DFT results

At the DFT-r2SCAN level, BiThAcTe (space group P4/mmm) shows an energy of formation of -1.2 eV/atom. According to DFT-r2SCAN, Bi2ZrB2O8 (space group R-3m) has an electronic permittivity of 5.91. At the r2SCAN+U level, MoCoZn$_2$O$_6$ (space group R3) shows a calculated band gap of 1.9 eV. According to DFT-HSE06, NbCuF$_6$ (space group R$\bar{3}$) has a calculated band gap of 1.9 eV. According to DFT-HSE06, GeF2 (space group Pnma) has a calculated least direct gap of 5.49 eV. At the DFT-HSE06 level, Al(OH)3 (space group P212121) shows a calculated least direct gap of 7.93 eV. According to DFT-HSE06, Rb$_2$Ge$_2$Se$_5$ (space group Cmcm) has a calculated least direct gap of 2.96 eV. According to DFT-r2SCAN, AuNa$_3$N$_4$ (space group P$\bar{3}$m1) has a volume of 15 Å³/atom. According to r2SCAN+rVV10, Be$_2$B$_3$P$_7$O$_{24}$ (space group P$\bar{4}$) has a static permittivity of 4. According to DFT-r2SCAN, Ni$_2$Ta (space group I4/mmm) has a net moment of 0.0 μB/atom. At the DFT-HSE06 level, Sc$_2$Br$_5$Cl (space group Cm) shows a calculated least direct gap of 4.17 eV. According to DFT-r2SCAN, Li2MgO2 (space group Pbcn) has a bulk modulus of 72 GPa.